Calculated properties

We ran DFT-PBE on Mg3HgS2Se2 (Cm) (on the lattice of Cd3HgS2Se2) (remark: doubtful) and found that its direction-averaged hole mass mh (harmonic mean) is 0.799 m0.
We ran TPSS on SrMg2N2 (P4mm) (uniaxial [100] strain of -0.5%) (remark: doubtful) and found that its direction-averaged hole mass mh (harmonic mean) is 1.191 m0.
When HfSi2GeO8 (Pm) is calculated with PBE+U, the direction-averaged hole mass mh (harmonic mean) is 5.334 m0.
We ran DFT-PBEsol on Y2CdSe4 (P3m1) (pressurized to 1.5 GPa) and found that its direction-averaged hole mass mh (harmonic mean) is 1.465 m0.
When ordered Sn0.75Si0.25O2 (P2) is calculated with mBJ (remark: doubtful), the direction-averaged hole mass mh (harmonic mean) is 2.908 m0.
When ordered In0.5Ga0.5Se (P-6m2) (biaxially strained by +0.8% in the (0001) plane) is calculated with PBEsol+D3(BJ), the direction-averaged hole mass mh (harmonic mean) is 0.156 m0.
We ran DFT (LDA) on YIn2AlO6 (R3) (remark: doubtful) and found that its direction-averaged hole mass mh (harmonic mean) is 3.617 m0.
We ran DFT-PBEsol on ordered Mg0.5Zn0.5SiO3 (Cm) (remark: doubtful) and found that its direction-averaged hole mass mh (harmonic mean) is 2.056 m0.
We ran r2SCAN+D3(BJ)-ATM on LaYAl2O6 (P4/mmm) (remark: doubtful) and found that its direction-averaged hole mass mh (harmonic mean) is 0.865 m0.
We ran DFT (LDA) on SnSSe (Cm) and found that its direction-averaged hole mass mh (harmonic mean) is 0.425 m0.
We ran DFT-PBEsol on tantalum(V) oxide (Ta2O5) (Pmm2) (uniaxial [010] strain of +3%) and found that its direction-averaged hole mass mh (harmonic mean) is 1.844 m0, its strain-induced change in total energy is 7.155 meV per atom and its σ (uniaxial, tension positive) is 6.142 GPa.
When KBiTi2O6 (Amm2) is calculated with DFT-PBEsol, the direction-averaged hole mass mh (harmonic mean) is 1.555 m0.
We ran vdW-DF-C09 on boron nitride (BN) (P63/mmc) (remark: doubtful) and found that its direction-averaged hole mass mh (harmonic mean) is 1.097 m0.
When Sc2InAlN4 (Pmmm) is calculated with DFT-PBEsol, the direction-averaged hole mass mh (harmonic mean) is 0.385 m0, the Voigt–Reuss–Hill shear modulus is 145.3 GPa, the Young's modulus (Voigt–Reuss–Hill average) is 353.9 GPa, the polycrystalline Poisson's ratio ν (Hill average) is 0.218 and the vL (polycrystal) is 8.556 km/s.
We ran DFT-PBEsol on Sr2SeSO2 (Cc) (biaxially strained by +2% in the (001) plane) (remark: doubtful) and found that its direction-averaged hole mass mh (harmonic mean) is 1.687 m0.
We ran DFT-PBE on Mo2F5 (C2/c) (remark: not the ground state; doubtful) and found that its direction-averaged hole mass mh (harmonic mean) is 1.860 m0.